DFT results

With r2SCAN+U, we obtain for tetragonal Li₃NiOF₃ in P4/mmm a mean electron mass of 15.00 electron masses.
With r2SCAN+U+rVV10, we obtain for monoclinic CsRbMnBr₄ in P2₁/m a mean electron mass of 0.45 electron masses.
With r2SCAN, we obtain for monoclinic Na₃Th₂PuN₆ in C2/m a mean electron mass of 2.50 electron masses.
Calculations on monoclinic Na₂InUCl₈ in P2/m with r2SCAN+U yield a mean electron mass of 0.80 electron masses.
With r2SCAN+rVV10, we obtain for orthorhombic C₄H₈Cl₄O₂Te in Cmcm a mean electron mass of 1.60 electron masses.
With r2SCAN+rVV10, we obtain for monoclinic C₉H₁₄N₂O₇ in P2₁ a mean electron mass of 4.40 electron masses.